Computed values

| crystal | case | method | remark | Rice-Wang change in cleavage work per impurity atom (negative when embrittling), impurity left on the TiN side of the cleaved interface [eV] | change in ideal work of separation per unit area on solute segregation, solute remaining on the TiN surface [J/m²] |
|---|---|---|---|---|---|
| In at the coincidence interface of Cu(111) with Ti-terminated TiN(111) | one solute atom per 0.66 nm², matched at 4:3 surface cells, rotated by 30°, TiN strained by -2.4% and -2.4% | r2SCAN meta-GGA | this method missed its lab check; an idealized interface, with no sites tried inside the TiN; the conductor would break within itself first | -0.78 | -0.19 |